Simulation summary

At the DFT (PBEsol) level, the Ca-Pt-In compound CaPtIn6 (P4/mmm) shows a volume of 24.9 Å3/atom. According to MACE-MPA-0 (machine-learned potential), the Ba-Zn-In compound Ba2ZnIn (I4/mmm) has a volume of 36.9 Å3/atom. According to OFR2, Rb2AsOF5 (I4mm) has a volume of 16.9 Å3/atom. According to DFT (r2SCAN), KLaZrSnO6 (I-4) has a volume of 13.6 Å3/atom. According to MACE-MPA-0 (machine-learned potential), lanthanum tantalum niobium oxide (La5TaNbO12) (C2) has a volume of 15.8 Å3/atom. At the DFT (r2SCAN) level, HgMgZn2Te4 (Pm) shows a volume of 31.3 Å3/atom. According to DFT (r2SCAN), lanthanum aluminum gallium oxide (La4Al3GaO12) (P-1) has a volume of 11.1 Å3/atom. According to DFT (PBEsol), ordered Zr2.5Ti0.5Zn2 (P4/mmm) has a volume of 18.2 Å3/atom. According to r2SCAN+D3(BJ), Sb6Se4Te5 (C2/m) has a volume of 30.6 Å3/atom. At the MACE-MPA-0 (machine-learned potential) level, Co3Al (Fm-3m) shows a volume of 11.5 Å3/atom. According to DFT (r2SCAN), the Y-Fe-Al-Ga compound Y2FeAl2Ga4 (I4/mmm) has a volume of 18.1 Å3/atom. According to EAM (force field), NiPt7Al4 (Pm) (remark: doubtful: it relaxed to a cell whose proportions differ from the given one's by over 8%) has a volume of 14.7 Å3/atom. According to DFT (PBEsol), cesium rubidium palladium selenide (Cs3RbPd2Se4) (Cm) has a volume of 30.6 Å3/atom. At the SevenNet-0 (machine-learned potential) level, Si2GeO6 (Cm) shows a volume of 9.0 Å3/atom. At the DFT (LDA) level, Rb3TaSe2Po2 (Fmm2) shows a volume of 37.3 Å3/atom. At the DFT (PBEsol) level, scandium silver sulfide (ScAgS2) (P3m1) shows a volume of 20.1 Å3/atom.